Calculated properties

Within TASK, an N dangling bond + F, backed by two Si, near the interface of Si3N4 on polar Al0.25Ga0.75N faces (Al0.25Ga0.75N(000-1)/a-Si3N4, N face, interface 2, distance 1.8 Å into a-Si3N4) (remark: one site in one model; a metastable level in HSE06; the glass itself may hold the carrier; a lower structure may be missing; a nearby site is lower; a lower state of another sort isn't counted; the carrier is trapped on other atoms nearby; the same calculation in HSE06 missed its lab check) is found to have an E(+1/0) − EV, with EV of Al0.25Ga0.75N of 0.78 eV.

Within HSE, a near-interface Ga vacancy, SiO2 on the polar faces of Al0.25Ga0.75N (1.2 Å deep in Al0.25Ga0.75N from interface 2, the N-polar (000-1) face of Al0.25Ga0.75N in contact with SiO2, 4-fold N coordinated) (remark: one site in one model; includes a wider rearrangement of the stack; not converged with the cell's size; this method missed its lab check) is found to have an E(+2/+1) − EV, with EV of Al0.25Ga0.75N of 1.86 eV, a trap level (+2/+1) below EC of Al0.25Ga0.75N of 1.86 eV, a +2/+1 CTL referenced to the VBM of amorphous SiO2 of 2.75 eV and a trap level (+2/+1) below EC of a-SiO2 of 4.72 eV.